DFT results

Hg1 Mg2 Se1 Te2 in #119
functional: PBEsol
elastic Debye temperature: 170.4 K